Calculated properties

We ran HSE06-D3(BJ)//r²SCAN+rVV10 on the reaction [C2H3O2]* + RuCp2 → C5H5* + [C2H3O2]Ru(C5H5) (RuCp2 = bis(cyclopentadienyl)ruthenium) at a full inhibitor layer of acetic acid (bound by AcOH + OH* → C2H3O2* + H2O; 0.7 per nm²) on amorphous SiO₂ with a methylated surface, used as a model of SiOCH, having 2.8 Si-CH₃ and 1.4 OH per square nanometer (simulation cell cross-section 1.45 nm²) (remark: not checked against measurements; one patch of a glass that a learned potential made; the slab may have a lower form) and found that its ΔE_rxn (separated reactants → separated products) is 2.79 eV.

We ran r2SCAN on a Ga atom (bonded to 4 O; 3.23 Å from the defect) at an O vacancy holding one H (charge +1; as H on metal; the missing O was bonded to 2 In and 1 Ga; nearest metals Ga at 1.9 Å, In at 2.1 Å, In at 2.5 Å, Ga at 3.3 Å and In at 3.7 Å) in a-InGaZnO₄ at a low density of 4.75 g/cm³ (remark: not checked against measurements; a learned potential made the glass; without the cell's charged background, about 0.2 eV higher per unit of positive charge; with the core hole its sign may differ) and found that its initial-state contribution to the Ga 1s binding energy shift from the average over Ga atoms in the defect-free film is -0.04 eV and its initial-state Ga 1s core-level binding energy shift relative to the same atom in the defect-free structure is 0.14 eV.

When the reaction Ru(dmbd)* + O* → Ru(CH3C(CH)C(CH2)CH3)* + OH* on Ru(10-15) (dmbd: 2,3-dimethylbutadiene) is calculated with rev-vdW-DF2 (remark: this method missed its lab check), the transition-state energy relative to the separately adsorbed reactants is 1.53 eV.

We ran rev-vdW-DF2 on the elementary step COOH* + * → COH* + O* on Mo(110) (remark: not checked against measurements) and found that its ΔE_rxn (species adsorbed separately) is -1.47 eV.